- gaseous TaF3(OH), name: trifluoro(hydroxo)tantalum: binary-encounter-Bethe (BEB) theory on Hartree-Fock orbitals with an ωB97M-V threshold (remark: not checked against measurements; Hartree-Fock's electronic state may differ from DFT's) total electron ionization (EI) cross-section maximum 8.10 Å², electron impact energy at maximum σ_ion 110 eV
- an NbOI2-type monolayer of NbOCl2, at +1% biaxial strain, relaxed from a polar start: r2SCAN+rVV10 (remark: this method missed its lab check) polar displacement of the metals along the metal-oxygen chain axis 0.150 Å
- gas-phase reaction HfMe → Hf + Me: PBE0-D3(BJ) (remark: not checked against measurements; spin-orbit coupling is treated only roughly) reaction enthalpy for bond cleavage at 298 K 264.3 kJ/mol, reaction entropy at a temperature of 298 K and a pressure of 1 bar 107 J/(mol K)
- bixbyite indium oxide (Ia-3), As_{O}, charge +1, As relaxed off the site: DFT (PBEsol) smallest eigenvalue of the on-site force-constant matrix of As 8.7 eV/Å², As self-force constant in the principal direction of intermediate stiffness 14.8 eV/Å², on-site spring constant k_max of arsenic in the direction of greatest stiffness 22.5 eV/Å²
- wurtzite-structure Al0.67Sc0.33N with 16.7% of its cation sites occupied by Y, (0001) film at 0% biaxial strain, one quasi-random Al24Sc16Y8N48 cell: r2SCAN meta-GGA (remark: not checked against measurements) open-circuit longitudinal sound velocity along the c axis 7.77 km/s
- ordered Sc0.125Al0.875N (Cm), P_{N}, an ordered alloy, on the 2a site with 4 Al neighbours at a mean 1.94 Å, in the growth that favours it most, with chemical potentials relative to the elements of -2.08 eV for P and -3.05 eV for N: r2SCAN with HSE06 band edges (remark: the host itself is unstable; the chemical potentials are unsure; an unsure finite-size correction; not checked against measurements) formation energy at the VBM for charge state +5 -1.05 eV, formation energy at the VBM for charge state +4 -0.32 eV, formation energy at the VBM for charge state +3 -0.27 eV
- 180° domain wall on (100) in ferroelectric orthorhombic Pca2_1 HfO2 with Ce substituted for Hf at the wall, with the tetragonal pattern kept and the polar layers in register, charge 0, defect at (0, 0, 0) of the non-polar parent's cell, one defect per 51 Å² of wall: r2SCAN+rVV10 distance from Ce to its nearest bonded neighbour at the lowest-energy domain-wall site 2.13 Å, Bader charge of Ce at its most stable site at the domain wall 2.41 e, shortest Ce bond length in the preferred domain 2.11 Å, Bader charge of Ce in its preferred domain 2.41 e
- a shorted capacitor of polar (Pca21) Hf0.5Zr0.5O2 (111) between Ru(0001) electrodes, 6 cation planes thick, ordered alloy, hcp Ru strained to fit the film, abrupt single-domain model, polarization counted from cubic fluorite, with 1 O added for each outermost cation at its top interface, polarized away from the top interface: LDA on r2SCAN+rVV10 geometries (remark: not checked against measurements; includes any change in the interface's reconstruction) uncorrected change in energy on oxygen uptake by the stoichiometric interface, with O2 at 0 K as reference -2.59 eV per O added
- N2 adsorbed on bare NiSi(010), in the setting Pnma, whose b is the shortest axis, coverage 0.89 per nm², intact: vdW-DF2 (remark: the thin slab distorts; the surface is metastable, as it has a lower form) minimum N-Ni distance between adsorbate N and surface Ni 1.98 Å
- SnF4 on hydroxylated α-Al2O3(0001) with 15.3 bridging OH per nm², coverage 0.73 per nm², reacted: split into SnOHF3 (with OH from the surface, on O) and F (on Al), 1 Sn-F bond opened: RPBE-D3//r2SCAN+rVV10 (remark: not checked against measurements; other products may be lower) reactive adsorption energy from the gas (negative if exothermic) -1.98 eV
- bare Cu(111) slab, reaction HfCp(NMe2)3 → Hf(C5H5)(NMe2)2* + NMe2* (HfCp(NMe2)3 = (cyclopentadienyl)tris(dimethylamido)hafnium) at a full inhibitor layer of HCOOH (bound by HCOOH → CHO2* + ½ H2; 6.7 per nm²), less one molecule per cell,, 1.48 nm² cell: optB88-vdW//r2SCAN+rVV10 (remark: not checked against measurements; the inhibitors move aside, over an unknown barrier) ETS relative to the separated reactants -0.90 eV, surface reaction barrier starting from the adsorbed state 0.26 eV, change in transition-state energy on inhibition, inhibited minus uninhibited, most favourable site on each surface -0.50 eV, energy change of reaction from isolated reactants to adsorbed products -1.78 eV
- amorphous InGaZnO_x (In/Ga/Zn molar ratio 1/3/2), Zn atom (bonded to 4 O at 1.88 to 2.07 Å), defect-free, quenched sample 5: r2SCAN with semicore states (remark: such values missed their lab check; a learned potential made the glass; the sign means little, as η is near 1) ⁶⁷Zn quadrupole coupling C_Q (eQV_zz/h) -32.7 MHz
- an extra Mo atom in amorphous HfAl2O5, charge +1, Fermi level at mid-gap, mean over cells' lowest sites: DD-PBE0 on r2SCAN geometries (remark: not checked against measurements; a learned potential made the glass; charge or spin leaves the guest in some cells; the glass settled further in some cells) solution energy relative to a free Mo atom -2.23 eV
- amorphous In-Ga-Zn oxide (In:Ga:Zn = 1:1:2), In atom (neighbours O at 2.09, 2.16, 2.18, 2.24 and 2.34 Å; H at 2.20 Å; nearest metal Zn at 2.91 Å; 2.09 Å from the defect) at an O vacancy holding one H (charge 0; as H on metal; the missing O was bonded to 1 In, 1 Ga and 2 Zn; nearest metals Zn at 1.9 Å, Ga at 2.0 Å, In at 2.1 Å, Zn at 2.3 Å and Zn at 3.4 Å): LAK on r2SCAN geometries (remark: not checked against measurements; a learned potential made the glass; it may ionize in a larger cell; the isotropic part lacks core polarization; this form is never the stable one in HSE06) isotropic hyperfine constant A_iso of ¹¹⁵In 85.0 MHz, smallest-magnitude principal value of the ¹¹⁵In hyperfine tensor 82.0 MHz, ¹¹⁵In HFCC (intermediate-magnitude principal component) 82.0 MHz, strongest principal hyperfine coupling to the indium-115 nucleus 90.0 MHz
- ZnEt2/W(110) adsorption system with no coadsorbates, coverage 0.88 per nm², intact: r2SCAN+rVV10 (remark: at best metastable, as a reacted form is lower in r2SCAN+rVV10) E_def(surface) 0.21 eV, deformation energy of the adsorbate 1.79 eV, interaction energy of the strained adsorbate and surface in the distortion/interaction analysis -4.23 eV, nonlocal dispersion contribution to the adsorption energy -0.61 eV
- am-InGaZnO4, In atom (bonded to 5 O; 3.87 Å from the defect) at interstitial H (charge -1; as H on metal; nearest metals Ga at 1.7 Å, Zn at 1.7 Å, Ga at 3.0 Å, In at 3.3 Å and Ga at 3.4 Å): r2SCAN meta-GGA (remark: such values missed their lab check, which had only other elements; a learned potential made the glass; the structure isn't a minimum in HSE06; usually not the lowest form at this charge) C_Q(¹¹⁵In) -234 MHz, η (EFG) 0.74
- CoSi2 (cobalt disilicide) (Fm-3m), Si lattice sites left vacant at random, 5.8 per 100 lattice sites, or 9% of the Si sites: r2SCAN on PBEsol geometries approximate relative contribution of cobalt to the PDOS at EF 81 %, approximate relative contribution of silicon to the PDOS at EF 19 %
- fully CH3-passivated Si(111) (one group on each first-layer atom), band of the symmetric C-H stretch of CH3 bonded to Si (9 modes per cell), 1.2 nm² cell: DFT (PBEsol) (remark: not checked against measurements; rough, from few k-points) IR intensity per cell summed over both in-plane directions 0.6 km/mol
- gas-phase ion-pair formation e⁻ + Te(iPr)F → TeF⁻ + iPr⁺ + e⁻: ωB97M-V//ωB97X-D3(BJ) (remark: not checked against measurements) thermochemical onset at 0 K 7.26 eV
- InP (indium phosphide) (F-43m), in tension along [100], other stresses relaxed: DFT (PBEsol) (remark: the same calculation in r2SCAN missed its lab check) ideal tensile strength (ITS, first local maximum in true stress) 18.1 GPa
- AlHF* dissociation to AlF* + H* on the CoAl(110) surface exposing both Al and Co: r2SCAN+rVV10//rev-vdW-DF2 (remark: this method puts whole depositions too far uphill; the slab's lower magnetic state isn't used) reaction energy at infinite separation of the adsorbed species -0.13 eV
- In-Zn-O in the amorphous phase (In:Zn at. ratio 1:5), O atom (bonded to 1 In and 3 Zn; 3.20 Å from the defect) at interstitial H (charge +1; as a hydroxyl; nearest metals Zn at 2.4 Å, Zn at 2.5 Å, Zn at 2.6 Å, Zn at 2.6 Å and Zn at 2.7 Å): HSE06 on r2SCAN geometries (remark: such values missed their lab check; a learned potential made the glass; includes a lasting rearrangement of the glass) ¹⁷O QCC (C_Q) -2.95 MHz
- a free-standing (10-10) film of 6 cation layers cut from wurtzite (P63mc) AlN, 2×1 cell, with 1 NH3 taken up on each face per 31 Å² cell: r2SCAN+rVV10 (remark: not checked against measurements) avg. bond length (cation layer no. 1 from the surface, top/bottom avg.) 1.889 Å, avg. bond length (cation layer no. 2 from the surface, top/bottom avg.) 1.889 Å, avg. bond length (cation layer no. 3 from the surface, top/bottom avg.) 1.888 Å
- Cl2 adsorbed on a bare anatase TiO2(101) slab, coverage 0.86 per nm², intact: r2SCAN+rVV10 (remark: not checked against measurements) E_slab+ads − E_slab − E_ads,free -0.45 eV